HSE06 gives Cd1 Cu4 S8 Si2 Zn1 (P-42m, tetragonal) a computed band gap E_g of 2.40 eV.

r²SCAN+rVV10 predicts that As3 Br1 Hg2 (C2/c, monoclinic) has a formation energy of -0.21 eV atom⁻¹.

HSE06 gives orthorhombic CaZrO3 (Pnma, orthorhombic) a smallest HSE06 direct gap between the first and second conduction bands near the band edge (up to 5 eV) of 0.11 eV.

r2SCAN gives Tc2 Tl1 Zr3(10-10) (P-3m1, trigonal) a surface formation energy of 1.84 J/m².

r2SCAN predicts that B6 Co12 Gd1(0001) (R-3m, rhombohedral) (slab: large) has a Cl adsorption energy (r2SCAN) of -2.039 eV.

r2SCAN gives Cd2 Cu1 In1 Se4 (I-42m, tetragonal) an ε_elec from r2SCAN of 9.25.

HSE06 predicts that Cd2 Mg1 Te3 (I-4m2, tetragonal) has a computed lowest direct bandgap of 2.09 eV and a computed band gap with SOC of 1.80 eV.

r²SCAN+rVV10 gives Au3 Ba1 Li2(21-30) (P6/mmm, hexagonal) a surface formation energy of 0.78 J/m².

r2SCAN predicts that Be1 Ir2 Si1(111) (Fm-3m, cubic) has a surface formation energy of 1.82 J/m².

r²SCAN+rVV10 gives Ge3 La5 N1 (Pnma, orthorhombic) a formation energy of -1.09 eV atom⁻¹.

G0W0 with spin-orbit coupling gives Be2 Ge1 N4 Si1 (I-4, tetragonal) a computed band gap E_g of 5.38 eV.

r2SCAN gives Bi1 Te3 Tm1(11-20) (R3m, rhombohedral) a H2 adsorption energy ΔE_ads in the molecular state from r2SCAN of -0.24 eV.